At the r²SCAN+rVV10 level, ordered Mg<sub>0.5</sub>Hg<sub>0.5</sub>Te (I-42d) shows a total magnetic moment per atom of 0.0 Bohr magnetons per atom.
According to HSE, ordered Hg<sub>0.75</sub>Zn<sub>0.25</sub>Se (I-42m) has a total magnetic moment per atom of 0.0 Bohr magnetons per atom.
At the HSE level, AlBe<sub>2</sub>AgO<sub>4</sub> (P-3m1) shows a total magnetic moment per atom of 0.0 Bohr magnetons per atom.
According to rev-vdW-DF2, NaSb4I12Br7Cl24 (P1) has a total magnetic moment per atom of 0.0 Bohr magnetons per atom.
According to r²SCAN, ReMo<sub>11</sub>Al<sub>8</sub>N<sub>24</sub> (C2) has a total magnetic moment per atom of 0.0 Bohr magnetons per atom.
At the r²SCAN level, actinium phosphide (Fm-3m) shows a total magnetic moment per atom of 0.0 Bohr magnetons per atom.
At the B3LYP level, Sn<sub>11</sub>Ge<sub>12</sub>TeO<sub>48</sub> (Cmmm) shows a total magnetic moment per atom of 0.0 Bohr magnetons per atom.
At the r²SCAN+rVV10 level, Ga<sub>2</sub>BeGeAs<sub>4</sub> (I-42m) shows a total magnetic moment per atom of 0.0 Bohr magnetons per atom.
At the r²SCAN+rVV10 level, ordered W<sub>0.6</sub>Mo<sub>0.4</sub>O<sub>3</sub> (Pnma) shows a total magnetic moment per atom of 0.0 Bohr magnetons per atom.
At the r²SCAN+rVV10 level, NbXeF<sub>7</sub> (P-1) shows a total magnetic moment per atom of 0.0 Bohr magnetons per atom.
At the r²SCAN+rVV10 level, In3Al3SiS8 (P-1) shows a total magnetic moment per atom of 0.0 Bohr magnetons per atom.
At the r²SCAN level, Co3NiAlSi3 (R3) shows a total magnetic moment per atom of 0.0 Bohr magnetons per atom.
According to r²SCAN, OsCuO<sub>4</sub> (Cmmm) has a total magnetic moment per atom of 0.0 Bohr magnetons per atom.
At the r²SCAN level, Zn<sub>9</sub>Ir<sub>15</sub>Co<sub>8</sub> (P-6m2) (remark: the magnetic order is undecided) shows a total magnetic moment per atom of 0.6 Bohr magnetons per atom.
At the r²SCAN level, Sr5V3O13 (P63/m) shows a total magnetic moment per atom of 0.0 Bohr magnetons per atom.
According to r²SCAN, AlPt<sub>2</sub>RhFe<sub>2</sub> (P2/m) (remark: the magnetic order is undecided) has a total magnetic moment per atom of 1.3 Bohr magnetons per atom.
According to HSE, AlAgCa<sub>3</sub>As<sub>2</sub>Se<sub>2</sub> (Cc) has a total magnetic moment per atom of 0.0 Bohr magnetons per atom.
At the r²SCAN level, potassium metatitanate (Cmce) shows a total magnetic moment per atom of 0.0 Bohr magnetons per atom.
At the r²SCAN level, ReMo<sub>2</sub>Ca<sub>2</sub>TlO<sub>12</sub> (P2/c) shows a total magnetic moment per atom of 0.0 Bohr magnetons per atom.
According to r²SCAN+rVV10, Sr<sub>2</sub>Ba<sub>2</sub>GeTe<sub>2</sub> (I-4) has a total magnetic moment per atom of 0.0 Bohr magnetons per atom.
At the r²SCAN level, SnNi (P6/mmm) shows a total magnetic moment per atom of 0.0 Bohr magnetons per atom.
According to r²SCAN+D4, TaTeSe (C2/m) has a total magnetic moment per atom of 0.0 Bohr magnetons per atom.
At the r²SCAN+rVV10 level, AlLiCs<sub>2</sub>As<sub>2</sub> (P-4m2) shows a total magnetic moment per atom of 0.0 Bohr magnetons per atom.
At the r²SCAN level, Ir<sub>4</sub>YB<sub>4</sub> (P4<sub>2</sub>/n) shows a total magnetic moment per atom of 0.0 Bohr magnetons per atom.
According to r²SCAN, Li2ZnSnS4 (Pc) has a total magnetic moment per atom of 0.0 Bohr magnetons per atom.
According to r²SCAN+U, Nb<sub>2</sub>Ti<sub>2</sub>Cu<sub>3</sub>O<sub>12</sub> (Pn-3) has a total magnetic moment per atom of 0.0 Bohr magnetons per atom.
At the r²SCAN level, Sc<sub>16</sub>GdBa<sub>14</sub>KO<sub>40</sub> (Pm) (remark: the magnetic order is undecided) shows a total magnetic moment per atom of 0.1 Bohr magnetons per atom.
According to r²SCAN, Cd<sub>6</sub>ZnS<sub>7</sub>HCl (Pmn2<sub>1</sub>) has a total magnetic moment per atom of 0.0 Bohr magnetons per atom.
At the r²SCAN level, GaFe<sub>14</sub>Mn (Cmmm) shows a total magnetic moment per atom of 2.5 Bohr magnetons per atom.
At the r²SCAN+rVV10 level, CuPt<sub>2</sub> (P-3m1) shows a total magnetic moment per atom of 0.0 Bohr magnetons per atom.
According to r²SCAN, Al<sub>2</sub>Fe<sub>3</sub>O<sub>2</sub>N (I-4m2) (remark: the magnetic order is undecided) has a total magnetic moment per atom of 1.1 Bohr magnetons per atom.
According to r²SCAN+rVV10, cadmium (R-3m) has a total magnetic moment per atom of 0.0 Bohr magnetons per atom.